crystal; space group; case; theory; remark; result
NiCo₃Ru₃; I4mm, No. 107; biaxially strained by -4.5% in the (001) plane; PBEsol; doubtful; density of states within about 0.2 eV of the Fermi level 1.328 states/eV per atom
Ti2CSi; P63/mmc; -; PBEsol; doubtful; density of states within about 0.2 eV of the Fermi level 0.363 states/eV per atom
RhNi4Al5; P3m1; at 2 GPa; r2SCAN+rVV10; -; density of states within about 0.2 eV of the Fermi level 0.545 states/eV per atom
Y₃PBi₂; P3̄m1, No. 164; -; vdW-DF; -; density of states within about 0.2 eV of the Fermi level 0.195 states/eV per atom
V₆C₃B; R3, No. 146; -; r2SCAN; -; density of states within about 0.2 eV of the Fermi level 0.529 states/eV per atom
Ta2GaC MAX phase; P63/mmc; -; optB88-vdW; -; density of states within about 0.2 eV of the Fermi level 0.409 states/eV per atom
Al₆MnSi₂; P6̄2m, No. 189; -; r2SCAN+SOC; -; density of states within about 0.2 eV of the Fermi level 0.282 states/eV per atom
PdHf₂Sb₃; P4̄m2, No. 115; -; BLYP; -; density of states within about 0.2 eV of the Fermi level 0.526 states/eV per atom
PbGe₈C; R3m, No. 160; -; GFN1-xTB (tight binding); doubtful: the k-mesh, or the interpolation on it, may be too coarse; density of states within about 0.2 eV of the Fermi level 0.195 states/eV per atom
Al₄Co₅Ta; P4/mmm, No. 123; pressure: 3 GPa; r2SCAN; -; density of states within about 0.2 eV of the Fermi level 0.338 states/eV per atom
AuNi₄Hf; F4̄3m, No. 216; -; r2SCAN; -; "density of states within about 0.2 eV of the Fermi level 0.597 states/eV per atom; shear modulus (Hill average) 98.34 GPa; Young's modulus (Hill average) 255.4 GPa; elastic constant C11 327.6 GPa; elastic constant C12 153.3 GPa; elastic constant C44 106.6 GPa"
V2Mn3Co; R-3m; -; LDA; -; density of states within about 0.2 eV of the Fermi level 1.165 states/eV per atom
Pb2TiRuO6; P4/mmm; -; PBEsol; -; "density of states within about 0.2 eV of the Fermi level 0.376 states/eV per atom; spin polarisation near the Fermi level 7.24 %; largest spin moment on one atom 0.135 μB"
InMn₂N; P6₃/mmc, No. 194; -; PBEsol; not the ground state; "density of states within about 0.2 eV of the Fermi level 0.870 states/eV per atom; spin polarisation near the Fermi level -21.72 %; shear modulus (Hill average) 78.80 GPa; Young's modulus (Hill average) 200.3 GPa; elastic constant C11 263.4 GPa; elastic constant C12 108.1 GPa"
InRhTa₄; I422, No. 97; -; SOGGA11; -; density of states within about 0.2 eV of the Fermi level 1.016 states/eV per atom
IrLaSbO₆; P312, No. 149; -; MS-B86bl; -; "density of states within about 0.2 eV of the Fermi level 0.503 states/eV per atom; spin polarisation near the Fermi level -94.02 %; largest spin moment on one atom 0.650 μB"